{"compound": "monoclinic HfO2", "space_group": "P21/c", "system": "interstitial Mo, charge +3, spin 1/2, about C1 symmetry, nucleus: O with 1 Mo at 2.03 Å and 3 Hf at 2.14 to 2.22 Å, 2.03 Å from the atom with the most spin", "method": "PBEsol on HSE06 geometries", "isotropic ¹⁷O hyperfine coupling a [MHz]": -0.14, "axial ¹⁷O hyperfine coupling b (A∥ = a + 2b) [MHz]": -5.33, "quadrupole coupling eQVzz/h of ¹⁷O [MHz]": -2.29, "net spin on the atom (in its Voronoi cell) [electrons]": 0.040}
{"compound": "low quartz (silica)", "system": "C replacing O next to Ga replacing Si (C_O–Ga_Si), charge -1, spin 1, about C1 symmetry, nucleus: O with 2 Si at 1.62 to 1.63 Å, 2.75 Å from the atom with the most spin", "method": "DD-PBE0 on HSE06 geometries", "isotropic ¹⁷O hyperfine coupling a [MHz]": -1.60, "axial ¹⁷O hyperfine coupling b (A∥ = a + 2b) [MHz]": -1.55, "quadrupole coupling eQVzz/h of ¹⁷O [MHz]": -5.04, "net spin on the atom (in its Voronoi cell) [electrons]": 0.021}
{"compound": "α-alumina", "space_group": "R-3c, no. 167", "system": "Al vacancy next to a H interstitial defect (V_Al–Hᵢ), charge 0, spin 1, about C1 symmetry, nucleus: O with 3 Al at 1.87 to 1.99 Å, with the most spin", "method": "DD-PBE0 on HSE06 geometries", "remark": "the ground state is unsure", "isotropic ¹⁷O hyperfine coupling a [MHz]": -29.7, "axial ¹⁷O hyperfine coupling b (A∥ = a + 2b) [MHz]": -64.8, "quadrupole coupling eQVzz/h of ¹⁷O [MHz]": -13.9, "net spin on the atom (in its Voronoi cell) [electrons]": 0.842}
{"compound": "IGZO", "space_group": "P2/m, no. 10", "system": "Ga vacancy (V_Ga), Ga and Zn ordered in rows, charge -2, spin 1/2, about Cs symmetry, nucleus: O with 2 Ga at 1.91 Å and 1 Zn at 1.99 Å, 2.59 Å from the atom with the most spin, mean of 2 alike", "method": "hybrid DFT (HSE06)", "remark": "this charge is never the stable one; a lower, rearranged state exists; the state is in doubt", "isotropic ¹⁷O hyperfine coupling a [MHz]": -7.18, "axial ¹⁷O hyperfine coupling b (A∥ = a + 2b) [MHz]": -6.95, "quadrupole coupling eQVzz/h of ¹⁷O [MHz]": 4.87, "field-gradient asymmetry η": 0.62, "net spin on the atom (in its Voronoi cell) [electrons]": 0.035, "net s spin on the atom (in its PAW sphere) [electrons]": 0.001}